Task: estimate the DFT-PBEsol result for PtNb (Amm2).
Answer: volume 16.1 Å³ per atom